At the HSE06 level, LiFeF4 (C2/c) shows a calculated E_g (direct) of 5.30 eV.

According to GW (G₀W₀@r2SCAN), ScMg2BiO6 (R3, rhombohedral) has a calculated E_g (direct) of 4.14 eV, a Z_VBM of 0.74, a Z(CBM) of 0.79, a calculated E_gap with SO coupling of 4.05 eV and a calculated minimum direct band gap with spin-orbit coupling of 4.16 eV.

At the HSE06 level, Li2MgH4 (Pbam) shows a calculated E_g (direct) of 5.20 eV and a calculated E_gap with SO coupling of 4.57 eV.

At the HSE06 level, AlSr3P3 (Pnma, orthorhombic) shows a calculated E_g (direct) of 1.39 eV and a calculated E_gap with SO coupling of 1.38 eV.